We ran r²SCAN on RhAc4LiO8 (Cmmm) and found that its 2p orbital population per O atom (occupied states) is 4.7 and its centre of gravity of the occupied O 2p states with respect to the top of the valence band is -2.26 eV.

When Co4MnGe6 (I-42m) is calculated with r²SCAN, the 3d orbital population per Mn atom (occupied states) is 5.4, the EF-referenced center of mass of the occupied Mn 3d partial DOS is -3.69 eV, the 3d orbital population per Co atom (occupied states) is 8.1, the EF-referenced center of mass of the occupied Co 3d partial DOS is -2.27 eV, the 4s orbital population per Ge atom (occupied states) is 1.5 and the EF-referenced center of mass of the occupied Ge 4s partial DOS is -9.16 eV.

We ran r²SCAN on Pd9TiY2 (P4/mmm) and found that its 4d orbital population per Y atom (occupied states) is 2.0, its EF-referenced center of mass of the occupied Y 4d partial DOS is -2.81 eV, its 3d orbital population per Ti atom (occupied states) is 2.6, its EF-referenced center of mass of the occupied Ti 3d partial DOS is -2.52 eV, its 4d orbital population per Pd atom (occupied states) is 9.3 and its EF-referenced center of mass of the occupied Pd 4d partial DOS is -2.79 eV.

We ran r²SCAN on Al4ZrCa (F-43m) and found that its 4d orbital population per Zr atom (occupied states) is 3.2, its EF-referenced center of mass of the occupied Zr 4d partial DOS is -1.41 eV, its 3p orbital population per Al atom (occupied states) is 2.4 and its EF-referenced center of mass of the occupied Al 3p partial DOS is -3.09 eV.

When PtHoGe2 (Immm) is calculated with r²SCAN, the 4p orbital population per Ge atom (occupied states) is 2.8 and the EF-referenced center of mass of the occupied Ge 4p partial DOS is -3.84 eV.

We ran r²SCAN on CoFeP2 (P21/m) and found that its 3d orbital population per Fe atom (occupied states) is 7.1, its EF-referenced center of mass of the occupied Fe 3d partial DOS is -2.19 eV, its 3d orbital population per Co atom (occupied states) is 8.0, its EF-referenced center of mass of the occupied Co 3d partial DOS is -2.50 eV, its 3p orbital population per P atom (occupied states) is 3.5 and its EF-referenced center of mass of the occupied P 3p partial DOS is -5.27 eV.

We ran r2SCAN+rVV10 on IrAgK2Cl6 (R-3) and found that its 3p orbital population per Cl atom (occupied states) is 5.5 and its centre of gravity of the occupied Cl 3p states with respect to the top of the valence band is -3.16 eV.

We ran r2SCAN+rVV10 on Ba6Ge2ON (P21/c) and found that its 5p orbital population per Ba atom (occupied states) is 5.9, its EF-referenced center of mass of the occupied Ba 5p partial DOS is -13.14 eV, its 4s orbital population per Ge atom (occupied states) is 1.7, its EF-referenced center of mass of the occupied Ge 4s partial DOS is -6.81 eV, its 4p orbital population per Ge atom (occupied states) is 4.0 and its EF-referenced center of mass of the occupied Ge 4p partial DOS is -0.52 eV.

When Zn6RhBa2 (P-3m1) is calculated with r²SCAN, the 5p orbital population per Ba atom (occupied states) is 6.0, the EF-referenced center of mass of the occupied Ba 5p partial DOS is -13.80 eV, the 4d orbital population per Rh atom (occupied states) is 9.0, the EF-referenced center of mass of the occupied Rh 4d partial DOS is -2.12 eV, the 3d orbital population per Zn atom (occupied states) is 10 and the EF-referenced center of mass of the occupied Zn 3d partial DOS is -7.35 eV.

We ran r²SCAN on V2Rh3Pt3 (Pmmm) and found that its 3d orbital population per V atom (occupied states) is 3.7, its EF-referenced center of mass of the occupied V 3d partial DOS is -2.37 eV, its 4d orbital population per Rh atom (occupied states) is 8.2, its EF-referenced center of mass of the occupied Rh 4d partial DOS is -3.12 eV, its 5d orbital population per Pt atom (occupied states) is 8.8 and its EF-referenced center of mass of the occupied Pt 5d partial DOS is -4.16 eV.

We ran r²SCAN on Hf6ZnAl2 (P-62m) and found that its 5d orbital population per Hf atom (occupied states) is 3.1, its EF-referenced center of mass of the occupied Hf 5d partial DOS is -1.55 eV, its 3d orbital population per Zn atom (occupied states) is 9.9, its EF-referenced center of mass of the occupied Zn 3d partial DOS is -7.47 eV, its 3p orbital population per Al atom (occupied states) is 2.4 and its EF-referenced center of mass of the occupied Al 3p partial DOS is -2.35 eV.

We ran r²SCAN on HfRu2Si (P4/mmm) and found that its 4d orbital population per Ru atom (occupied states) is 7.4, its EF-referenced center of mass of the occupied Ru 4d partial DOS is -3.26 eV, its 5d orbital population per Hf atom (occupied states) is 2.9, its EF-referenced center of mass of the occupied Hf 5d partial DOS is -3.92 eV, its 3p orbital population per Si atom (occupied states) is 2.7 and its EF-referenced center of mass of the occupied Si 3p partial DOS is -4.81 eV.

We ran r2SCAN+rVV10 on CuTe2Se2 (C2/c) and found that its 4p orbital population per Se atom (occupied states) is 4.5 and its EF-referenced center of mass of the occupied Se 4p partial DOS is -3.11 eV.

When USc3K3S8 (R-3m) is calculated with r2SCAN+rVV10, the 3p orbital population per S atom (occupied states) is 4.8 and the centre of gravity of the occupied S 3p states with respect to the top of the valence band is -2.94 eV.

When Y2Ir4CuP3 (P-4m2) is calculated with r²SCAN, the 3p orbital population per P atom (occupied states) is 3.5 and the EF-referenced center of mass of the occupied P 3p partial DOS is -5.76 eV.

When NdFe4Al8 (I4/mmm) is calculated with r²SCAN, the 5d orbital population per Nd atom (occupied states) is 2.7, the EF-referenced center of mass of the occupied Nd 5d partial DOS is -2.63 eV, the 3d orbital population per Fe atom (occupied states) is 6.9, the EF-referenced center of mass of the occupied Fe 3d partial DOS is -2.29 eV, the 3p orbital population per Al atom (occupied states) is 2.2 and the EF-referenced center of mass of the occupied Al 3p partial DOS is -3.75 eV.